{"compound": "aq. H2O2 oxidation of GaCl2(H2O)-AsH2 (Ga-As bond, GaAs cluster model)", "system": "reactants plus 3 explicit H2O, etchant conc. 1 M, multistep oxidative route", "method": "ωB97M-V/SMD//B3LYP-D4", "remark": "this method missed its lab check; the change with temperature is unreliable; B3LYP-D4 and ωB97M-V disagree, so the saddle may be misplaced; probably too high, as this functional overestimates saddles with a long O-O bond; the metal has fewer neighbors than in many solids, so may react far more easily than its film; the metal may hold too few waters; ωB97M-V's barriers on metals are below measured ones", "overall free-energy barrier ΔG‡ (80 °C, largest climb from the reactants or any earlier minimum) [kJ/mol]": 117.1, "lg(k/s⁻¹) per bond from Eyring theory at 80 °C and c(etchant) = 1 mol/L": -4.5}